compound; symmetry; system; theory; remark; result
MAX-phase Zr2InN; -; (10-10)-oriented surface; RPBE; on (10−10), with the saddle 0.06 eV below the gas; activation barrier Ea for dissociating gaseous H2O on the surface, calculated with the RPBE functional 0.00 eV
Ta2Se; C2/m; (001) surface; RPBE; on (001), next to Ta; "activation barrier Ea for dissociating gaseous H2O on the surface, calculated with the RPBE functional 0.50 eV; dissociation barrier of adsorbed H2O (RPBE) 0.83 eV; RPBE transition-state energy for H2O dissociation 0.495 eV; DFT-RPBE energy of side-by-side H2O dissociation products -0.81 eV"